DFT results

## CaO6TeTi (space group P312), (0001)-oriented surface, outermost layer a half-occupied layer of Ca, subsurface 3 O
r2SCAN meta-GGA results
theoretical gap at face: 3.08 eV

## Ba3Si4 (space group P42/mnm), (100)-oriented surface, outermost layer a half-occupied layer of Ba, subsurface Si
r2SCAN meta-GGA results
remark: The ionisation energy lies outside the usual range, so it may be wrong
theoretical gap at face: 0.00 eV

## MgAl2O4 (space group P3m1), (11-20) surface, ending in half a plane of AlO2 over MgAlO2
r2SCAN meta-GGA results
theoretical gap at face: 3.67 eV

## Cl7KMo2O2 (space group C2/c), (001)-oriented surface, outermost layer Cl, subsurface Cl
r²SCAN+U+rVV10 results
theoretical gap at face: 2.28 eV

## samarium(III) bromide (space group Cmcm), (010)-oriented surface, outermost layer Br, subsurface 2 Br
r²SCAN+rVV10 results
remark: 4f levels left out
theoretical gap at face: 3.03 eV

## Al2As3Ga (space group Cc), (010)-oriented surface, outermost layer GaAlAs2, subsurface Al2As2
r2SCAN meta-GGA results
theoretical gap at face: 1.25 eV

## MgTe (space group F-43m), (210) surface, ending in half a plane of Mg over Te
r²SCAN+rVV10 results
theoretical gap at face: 1.39 eV

## cesium lanthanum sulfate (space group P21/c), (10-1)-oriented surface, outermost layer Cs (out of CsLaO), subsurface O, O, O, S, LaO (out of CsLaO) and 2 O
r2SCAN meta-GGA results
theoretical gap at face: 4.93 eV

## tetradymite (Bi2STe2) (space group R-3m), (0001)-oriented surface, outermost layer Te, subsurface Bi
r²SCAN+rVV10 results
theoretical gap at face: 0.60 eV

## NaO6OsPr2 (space group P21/c), (001)-oriented surface, outermost layer a half-occupied layer of Pr, subsurface O
r2SCAN meta-GGA results
remark: 4f levels left out
theoretical gap at face: 1.31 eV

## Sc2Zr2O7 (space group C2/m), (110) surface, ending in O over O and Sc
r2SCAN meta-GGA results
theoretical gap at face: 4.15 eV

## Ca2CrHfO6 (space group P21/c), (10-1)-oriented surface, outermost layer O, subsurface O and O
r²SCAN+U results
theoretical gap at face: 0.56 eV

## Rh2O3(II)-type iron(III) oxide, (001)-oriented surface, outermost layer a half-occupied layer of O, subsurface O and Fe
r²SCAN+U results
theoretical gap at face: 1.40 eV

## Bi2BrO4Tb (space group P4/mmm), (102)-oriented surface, outermost layer O, subsurface O and Bi
r2SCAN meta-GGA results
remark: 4f levels left out
theoretical gap at face: 1.79 eV

## ScAsO4 (space group Cmcm), (001) surface, ending in half a plane of Sc over O
r2SCAN meta-GGA results
theoretical gap at face: 3.62 eV

## B2ClLaO4 (space group P-1), (010)-oriented surface, outermost layer Cl, subsurface La, O and O
r2SCAN meta-GGA results
theoretical gap at face: 4.83 eV